DFT results

Formula	Space group	Case	Theory	Remark	Substitution energy E_sub [eV]
potassium metaniobate (KNbO₃)	Pm	Zr at the K position, site fraction 1/6	HSE06	doubtful: it includes the strain energy of another functional's geometry	0.47
orthorhombic perovskite CaVO₃	-	Na at the vanadium position, site fraction 1/8	vdW-DF-cx	doubtful: it includes the strain energy of another functional's geometry	3.24
NbRu2Al	Fm-3m	As substituting for Al, 1 in 8	r²SCAN	-	2.53
silver indium ditelluride (AgInTe₂)	I-42d	Gd at the Ag position, site fraction 1/8	PET-OMat-S (machine-learned potential)	-	-1.44
Bi2Te3-type indium sesquitelluride	R-3m	P at the In position, site fraction 1/14	r2SCAN+rVV10	-	1.00
MgHg₂Zn₅S₈	P3m1	Al at the Zn position (site 4 of 5), site fraction 1/15	r2SCAN+rVV10	-	0.42
Nb₆Mo₅Al	C2/m	Sc at the Nb position (next to 2 Al, 6 Mo and 6 Nb), site fraction 1/12	r2SCAN+SOC	doubtful: it includes the strain energy of another functional's geometry	0.62
double perovskite Ca₂NiWO₆	-	Mn at the Ni position, site fraction 1/4	LDA	doubtful: it includes the strain energy of another functional's geometry	-1.22